{"compound": "elementary step Al(N(CH₃)₂)3* + IrF₆* → Al(N(CH₃)₂)3F* + IrF₅* on IrAl(110) with mixed Al/Ir termination", "method": "optB88-vdW//rev-vdW-DF2", "remark": "this method puts whole depositions too far uphill; the surface itself rearranges", "ΔE_rxn (species adsorbed separately) [eV]": -2.44}
{"compound": "amorphous SiO₂ with 4.1 OH/nm²", "system": "reaction O-H* + SiH3(NSi2H6) → O-SiH3* + disilazane, 1.45 nm² periodic slab model", "method": "HSE06-D3(BJ)//r²SCAN+rVV10", "remark": "not checked against measurements; one patch of a glass that a learned potential made; the slab has a lower form", "ΔE_rxn (separated reactants → adsorbed products) [eV]": -1.13, "overall reaction energy, separated reactants to separated products [eV]": -0.46, "desorption energy E_des of the gas-phase product [eV]": 0.67}